DFT results

Calculations on Sr<sub>3</sub>Mg<sub>9</sub>Ag<sub>2</sub> (Immm) with r²SCAN yield an ω<sub>p</sub> of 4.28 eV, a Fermi velocity v<sub>F</sub> (rms) of 5.57 ×10⁵ m/s, a ρ<sub>0</sub> × λ of 16.5 ×10⁻¹⁶ Ω m², a minimum plasma energy ħω_p of 3.60 eV, a maximum plasma energy ħω_p of 4.65 eV and a best-axis ρλ of 14.5 ×10⁻¹⁶ Ω m².